Calculated properties

According to DFT-r2SCAN, W3Ti5C2N2 in C2 has an average distance from the W site to its 3 nearest neighbors of 2.097 Å.